## ZrGeO4 [I41/a], Pb substituting for Ge, 1 in 4
r2SCANh results
calculated widest gap near the Fermi level: 4.137 eV
calculated gap between filled and empty levels: 4.137 eV